First-principles data

At the PBEsol level, polar orthorhombic (Pca21) Hf$_{0.5}$Zr$_{0.5}$O$_{2}$ with Ti on 12.5% of the cation sites ((111) film at -2% biaxial strain, one quasi-random Hf14Zr14Ti4O64 cell) (remark: not checked against measurements) shows a calculated band gap (counting any defect levels) of 3.03 eV.